DFT results

LDA gives a Pb substitutional on Na (Pb_Na) (site 3 of 3) in Na3InCl6 (#146) (1 in 9) (remark: doubtful: it includes the strain energy of another functional's geometry) a ΔE_sub of 2.96 eV.